First-principles data

| compound | symmetry | experiment | functional | result |
|---|---|---|---|---|
| gold phosphide Au2P | Fd-3m | - | DFT-PBE | formation energy 0.62 eV/atom |
| rock-salt NaCl | Fm-3m | a = 5.64 Å, density = 2.16 g/cm³ (300 K) | DFT-PBE | lattice constant a 5.710 Å; density 2.085 g/cm³; mean distance to the nearest neighbour 2.855 Å |